Calculated properties

We ran r2SCAN on r2SCAN+rVV10 geometries on a surface Ge atom (bonded to Cl and 3 Ge; 2.2 Å below the surface's top heavy atom; one of 9 alike) of Cl/Ge(111) (1 ML, one Cl on each top Ge) and found that its Bader charge on Ge in the ground state is 0.51 e and its Bader charge of Ge with the core hole (hole charge included) is 0.24 e.